First-principles data

Q: What does DFT (PBEsol) give for a (0001)-oriented slab of Ag-Sn compound Ag3Sn (about 7 Å thick)?
A: The electron work function is 4.5 eV.

Task: estimate the BEEF-vdW result for the (110) facet of Ni-Fe compound NiFe (No. 141) (9.9 Å film).
Answer: electron work function 4.3 eV

Q: What does HSE06 hybrid DFT give for the (110) surface of Ba2AuCu (Fm-3m) (11.0 Å film)?
A: The electron work function is 2.2 eV.

Task: estimate the rev-vdW-DF2 result for a (001) film of BaSnBi2 (about 9 Å thick (on the ordered crystal's own axes), with As for the outermost Bi) (remark: doubtful: the cells may differ in a second way, such as a distortion that only some of them made, so their differences needn't come from the stated change).
Answer: electron work function 3.9 eV

Q: What does rVV10+SOC give for the (001) facet of MnGaGe (manganese gallium germanide) (No. 139) (5.7 Å film)?
A: The electron work function is 4.8 eV.

Task: estimate the WC result for VOF (001) (No. 92) (7.6 Å film).
Answer: electron work function 3.7 eV

Task: estimate the DFT-LDA result for a (001) film of BaSnCuSe3 (about 9 Å thick (on the ordered crystal's own axes), with Te for the outermost Se).
Answer: electron work function 5.1 eV

Task: estimate the r2SCAN meta-GGA result for the (100) surface of LaIrZn (Pnma) (10.6 Å film).
Answer: electron work function 4.0 eV